Computed values

r2SCAN+rVV10 run on P63/mmc Zr2InN(0001) on F-43m BN(110) (remark: this method failed a lab check: work of separation) finished: work of separation per unit area = 2.94 J m-2
r2SCAN+rVV10 with HSE06 band edges run on P4/mbm KAlF4(102) deposited on Pnna BiNbO4(100) finished: valence-band edge of KAlF4 above that of BiNbO4 = -2.99 eV, conduction-band edge of KAlF4 above that of BiNbO4 = 2.57 eV
r2SCAN+rVV10 with HSE06 band edges run on P6_222 NbSi2(10-10) on P4_2/nmc HfO2(101) (remark: this method failed a lab check: a barrier's change between two metals on one substrate) finished: ΦBn = 2.06 eV, ΦBp = 4.25 eV
DFT (r2SCAN) run on Nb3Ti–a-HfO2 interface (remark: a learned potential made the glass; this method failed a lab check: effective work function on HfO₂) finished: Φm,eff = 3.77 eV